Simulation summary

HSE06 on r²SCAN geometries predicts that an O atom (bonded to 1 In, 1 Ga and 1 Zn; 3.30 Å from the defect) at an O vacancy holding one H (charge -1; as H on metal; the missing O was bonded to 2 In and 1 Zn; nearest metals Zn at 1.7 Å, In at 1.7 Å, In at 2.3 Å, Zn at 3.2 Å and In at 3.3 Å) in amorphous InGaZnO4 of low density (5.53 g/cm³) (remark: such values missed their lab check; a learned potential made the glass; metals trap two of the electrons, and in HSE06 such forms are almost never as stable as charge +1) has an oxygen-17 quadrupolar coupling C_Q of 4.29 MHz.